First-principles data

Ag3InCu2Sn2 (space group Amm2) by DFT-LDA → ΔEf 0.11 eV atom⁻¹